Crystal & Symmetry & Functional & Energy spacing of the two uppermost valence bands [eV] \\
\hline
rhombohedral CaSr4H10 & No. 166 & r2SCAN & 0.60 \\